DFT results

With r2SCAN + T-matrix and Boltzmann transport, we obtain for Cl replacing C in 3C-silicon carbide (charge state +3, free-carrier scattering neglected, defect concentration 1 × 10²⁰ cm⁻³) (remark: this method missed its lab check on dopants that give free carriers; the defect's scattering is probably a little low) a mode-averaged phonon-defect scattering rate at 2 THz with only the interatomic force constants (IFCs) perturbed of 0.11 ns⁻¹, a mode-averaged phonon-defect scattering rate at 3 THz with only the interatomic force constants (IFCs) perturbed of 0.65 ns⁻¹, a mode-averaged phonon-defect scattering rate at 4 THz with only the interatomic force constants (IFCs) perturbed of 2.5 ns⁻¹, a mode-averaged phonon-defect scattering rate at 6 THz with only the interatomic force constants (IFCs) perturbed of 29 ns⁻¹, a mode-averaged phonon-defect scattering rate at 8 THz with only the interatomic force constants (IFCs) perturbed of 150 ns⁻¹ and a mode-averaged phonon-defect scattering rate at 12 THz with only the interatomic force constants (IFCs) perturbed of 90 ns⁻¹.
Calculations on Cd replacing Al in wurtzite aluminum nitride in P6$_3$mc (charge state -1, free-carrier scattering neglected, defect concentration 1 × 10²⁰ cm⁻³) with PBEsol (partly with r2SCAN force constants) + T-matrix and Boltzmann transport (remark: the same calculation in r2SCAN missed its lab check on dopants that give free carriers; the defect's scattering is probably a little low; from a small supercell, whose images affect the defect strongly) yield a mode-averaged phonon-defect scattering rate at 2 THz with only the interatomic force constants (IFCs) perturbed of 0.22 ns⁻¹, a mode-averaged phonon-defect scattering rate at 3 THz with only the interatomic force constants (IFCs) perturbed of 1.4 ns⁻¹, a mode-averaged phonon-defect scattering rate at 4 THz with only the interatomic force constants (IFCs) perturbed of 7.1 ns⁻¹, a mode-averaged phonon-defect scattering rate at 6 THz with only the interatomic force constants (IFCs) perturbed of 160 ns⁻¹, a mode-averaged phonon-defect scattering rate at 8 THz with only the interatomic force constants (IFCs) perturbed of 83 ns⁻¹ and a mode-averaged phonon-defect scattering rate at 12 THz with only the interatomic force constants (IFCs) perturbed of 58 ns⁻¹.
Calculations on Er on Zn's site in wurtzite ZnO in P63mc (charge +1, no free-carrier scattering, 1e20 defects/cm³) with PBEsol (partly with r2SCAN force constants) + T-matrix and Boltzmann transport (remark: the same calculation in r2SCAN missed its lab check on dopants that give free carriers; the defect's scattering is probably a little low) yield a mode-averaged phonon-defect scattering rate at 1.5 THz with only the interatomic force constants (IFCs) perturbed of 47 ns⁻¹, a mode-averaged phonon-defect scattering rate at 2 THz with only the interatomic force constants (IFCs) perturbed of 46 ns⁻¹, a mode-averaged phonon-defect scattering rate at 3 THz with only the interatomic force constants (IFCs) perturbed of 29 ns⁻¹ and a mode-averaged phonon-defect scattering rate at 4 THz with only the interatomic force constants (IFCs) perturbed of 14 ns⁻¹.